Simulation summary

CSe₂ in P4₂/mnm
functional: rVV10
frequency of the lowest Γ-point optical mode (negative values denote imaginary frequencies): 29.03 1/cm

W₂MoCo₂Si₄ in P3m1
functional: PET-OMat-S (machine-learned potential)
frequency of the lowest Γ-point optical mode (negative values denote imaginary frequencies): 48.52 1/cm

HfZrTi₂Mn₂Ru₂ in P4̄m2
functional: r2SCAN
remark: doubtful
frequency of the lowest Γ-point optical mode (negative values denote imaginary frequencies): -446.7 1/cm

Ru₂PO₅ in I4₁/amd
functional: CHGNet 0.3.0 (machine-learned potential)
frequency of the lowest Γ-point optical mode (negative values denote imaginary frequencies): -175.1 1/cm

C6H8N2 in P21/c, at 4.5 GPa
functional: rVV10
frequency of the lowest Γ-point optical mode (negative values denote imaginary frequencies): 95.79 1/cm

C₁₀H₁₈Br₂N₄S₂Sn in P1̄, under an applied pressure of 2 GPa
functional: rVV10
frequency of the lowest Γ-point optical mode (negative values denote imaginary frequencies): 47.43 1/cm

ordered Sn₀.₅Si₃.₅C in Imm2
functional: PET-OMat-S (machine-learned potential)
frequency of the lowest Γ-point optical mode (negative values denote imaginary frequencies): 50.60 1/cm

PbCuO₂ in Cmmm
functional: r2SCAN
frequency of the lowest Γ-point optical mode (negative values denote imaginary frequencies): -74.35 1/cm

CuAlSeTe in R3m
functional: PET-OMat-S (machine-learned potential)
frequency of the lowest Γ-point optical mode (negative values denote imaginary frequencies): 37.37 1/cm

Ga₂AsBi in I4̄2d
functional: optPBE-vdW
frequency of the lowest Γ-point optical mode (negative values denote imaginary frequencies): 40.35 1/cm

V5OsSi2 in P-4m2
functional: PET-OMat-S (machine-learned potential)
frequency of the lowest Γ-point optical mode (negative values denote imaginary frequencies): 153.5 1/cm

CoPdNi₄ in Pm
functional: PET-OMat-S (machine-learned potential)
frequency of the lowest Γ-point optical mode (negative values denote imaginary frequencies): 98.57 1/cm

Nb5Mn4Ru in P4/mmm
functional: SevenNet-0 (machine-learned potential)
frequency of the lowest Γ-point optical mode (negative values denote imaginary frequencies): 39.53 1/cm

K₂CaCl₄ in I4/mmm
functional: LDA
frequency of the lowest Γ-point optical mode (negative values denote imaginary frequencies): -51.00 1/cm

Co₂TaN₃ in C2/m
functional: SevenNet-0 (machine-learned potential)
frequency of the lowest Γ-point optical mode (negative values denote imaginary frequencies): -134.5 1/cm

C₁₀H₉NO₂ in P2₁, under an applied pressure of 2 GPa
functional: rVV10
frequency of the lowest Γ-point optical mode (negative values denote imaginary frequencies): 50.09 1/cm

CsSrSb in P6₃/mmc
functional: r2SCAN
frequency of the lowest Γ-point optical mode (negative values denote imaginary frequencies): 51.59 1/cm

W₂CrMn in Fm3̄m
functional: PBEsol
frequency of the lowest Γ-point optical mode (negative values denote imaginary frequencies): 160.4 1/cm

Ti2CoCu in P4/mmm
functional: EAM (force field)
frequency of the lowest Γ-point optical mode (negative values denote imaginary frequencies): 170.3 1/cm

TaW₄MoAs₆ in P3m1
functional: PET-MAD-S 1.6 (machine-learned potential)
frequency of the lowest Γ-point optical mode (negative values denote imaginary frequencies): 11.09 1/cm

Mg₂Ti₃GaO₈ in R3̄m
functional: SevenNet-0 (machine-learned potential)
frequency of the lowest Γ-point optical mode (negative values denote imaginary frequencies): -40.63 1/cm

Pd6SbTe2 in I4mm
functional: PBEsol
frequency of the lowest Γ-point optical mode (negative values denote imaginary frequencies): 49.22 1/cm

ordered BaMg₀.₇₅Cd₀.₂₅ in P4/mmm
functional: PBEsol
frequency of the lowest Γ-point optical mode (negative values denote imaginary frequencies): 38.54 1/cm

Ti₆ZnGa in Pm3̄
functional: SOGGA
frequency of the lowest Γ-point optical mode (negative values denote imaginary frequencies): 149.8 1/cm

GePbC in I4₁md
functional: LDA
frequency of the lowest Γ-point optical mode (negative values denote imaginary frequencies): -70.74 1/cm

Ga₄NPSb₂ in R3m
functional: PET-MAD-S 1.6 (machine-learned potential)
frequency of the lowest Γ-point optical mode (negative values denote imaginary frequencies): 36.96 1/cm

LaLi₅ in F4̄3m
functional: PET-OMAD-S (machine-learned potential)
frequency of the lowest Γ-point optical mode (negative values denote imaginary frequencies): 111.9 1/cm

YScCu₂Te₄ in P2/m
functional: MACE-MPA-0+D3(BJ) (machine-learned potential)
frequency of the lowest Γ-point optical mode (negative values denote imaginary frequencies): 42.07 1/cm

Ti2MnPt2CuMg2 in P-4m2
functional: MACE-MPA-0 (machine-learned potential)
frequency of the lowest Γ-point optical mode (negative values denote imaginary frequencies): 50.50 1/cm

Nb₂VCr in P4/mmm
functional: MACE-MPA-0 (machine-learned potential)
frequency of the lowest Γ-point optical mode (negative values denote imaginary frequencies): 119.0 1/cm

Rb₂TlBr₃ in Immm
functional: PBEsol
frequency of the lowest Γ-point optical mode (negative values denote imaginary frequencies): 28.16 1/cm
one-third of the trace of the high-frequency dielectric tensor: 3.280
n_avg (long-wavelength limit, mean over directions): 1.811

gamma TiAl, +2.25% strain along [110], no Poisson relaxation
functional: LDA
frequency of the lowest Γ-point optical mode (negative values denote imaginary frequencies): 259.0 1/cm